First-principles data

## BaSc2Te4 (Cmcm)
r²SCAN with spin–orbit coupling results
valence spin splitting: 0.00 meV
valence spin splitting coefficient α: 0.00 eV Å
conduction spin splitting: 0.00 meV
conduction spin splitting coefficient α: 0.00 eV Å

## Y3RhPt2GaSn2 (Amm2)
r2SCAN meta-GGA results
states at Fermi level with spin-orbit coupling: 0.48 per eV per atom

## Ba2YCu3O6F (Pmmm)
r2SCAN meta-GGA results
distance to the next valence band of its spin: 0.00 eV

## La2PSe (R-3m)
r²SCAN+rVV10 results
mean Bader basin volume (La): 22.8 Å³
mean Bader basin volume (P): 32.1 Å³
mean Bader basin volume (Se): 33.7 Å³

## Sc5MnRh6 (Immm)
r2SCAN meta-GGA results
site moments (Mn): 4.12 μB

## Sr2IrPd3Sn4 (P-4m2)
r2SCAN meta-GGA results
states at Fermi level with spin-orbit coupling: 0.51 per eV per atom

## TeSe3O (P1)
r²SCAN+rVV10 results
shear modulus: 5.0 GPa
Young's modulus: 13.2 GPa
Poisson ratio: 0.31
density: 4.64 g/cm³
hydrostatic bulk modulus: 11.0 GPa
universal anisotropy index: 4.8

## K2MnGeF6 (R-3)
r²SCAN+U results
net moment: 0.00 μB per atom